First-principles data

With r²SCAN+rVV10, we obtain for the etch step (*O)3Si(OH) + HCl(g) → (*O)2SiCl(OH) + *OH (HCl breaking the Si-O back bond) on amorphous SiO2 surface with 4.1 OH nm⁻² (one Si at the site coordinated before the step to O at 1.59, 1.61, 1.64 and 1.65 Å, 1.45 nm² simulation cell) (remark: one patch of a glass that a learned potential made; one site of one small amorphous model; the surface is metastable, as it has a lower form) a Si-Cl separation at the saddle point (bond formed in the reaction) of 2.60 Å, an O-H separation at the saddle point (bond formed in the reaction) of 1.02 Å, a Cl-H separation at the saddle point (bond broken in the reaction) of 1.91 Å, a Si-O separation at the saddle point (bond broken in the reaction) of 1.76 Å and a ν_imag of the transition state (lower bound) of 114 1/cm.
With r²SCAN+rVV10, we obtain for the reaction Si-H* + SiH3Cl → Si-Cl* + SiH4 on Si(110) slab with one H adsorbed on each Si atom of the top layer (surface cell area 1.25 nm²) a dTS(Si–Cl) of the bond formed in the reaction of 2.52 Å, a dTS(Si–H) of the bond formed in the reaction of 1.63 Å, a dTS(Si–H) of the bond cleaved in the reaction of 1.73 Å, a dTS(Si–Cl) of the bond cleaved in the reaction of 2.52 Å, a lower bound on ν_imag of the transition state of 249 1/cm and a zero-point energy difference between the transition state and the separated reactants of -0.01 eV.